Simulation summary

Sc2AsS (R-3m), temperature: 1800
functional: PET-MAD
difference between the highest and lowest coefficients of linear thermal expansion along the lattice axes over 300–1800 K, from molecular dynamics with a universal machine-learning interatomic potential: 0.6 10⁻⁶/K

ScHf2Sb (Cmcm), temperature: 1800
functional: PET-MAD
difference between the highest and lowest coefficients of linear thermal expansion along the lattice axes over 300–1800 K, from molecular dynamics with a universal machine-learning interatomic potential: 1.1 10⁻⁶/K